Task: estimate the PBEsol on HSE06 bands + SOC result for TiSi3C4 (space group Amm2) (+0.75% uniaxial strain along [010]) (remark: doubtful).
Answer: electron mobility at 300 K (across the stress, on average) 715.9 cm²/(V s)

Q: What does PBEsol on HSE06 bands + SOC give for ZnO (space group R3m) (+3% uniaxial strain along [0001]) (remark: doubtful)?
A: The electron mobility at 300 K (across the stress, on average) is 361.5 cm²/(V s).
In experiments on unstrained ZnO (adamantine, P63mc), the electron mobility is 200 cm²/(V s) (300 K, Hall mobility).